## low-density amorphous InGaZnO4 (4.75 g/cm³), O atom (neighbours Zn at 1.92 Å (which has 4 O), In at 2.00 Å (4 O), In at 2.08 Å (5 O); 2.39 Å from the defect) at an O vacancy (charge +2; the missing O was bonded to 3 In; nearest metals In at 2.4 Å, In at 2.6 Å, In at 2.9 Å, Zn at 3.1 Å and In at 4.0 Å)
r2SCAN ΔSCF results
remark: not checked against measurements; a learned potential made the glass; without the cell's charged background, about 0.2 eV higher per unit of positive charge
XPS chemical shift ΔEb of the O 1s level relative to its mean in the defect-free film: 0.44 eV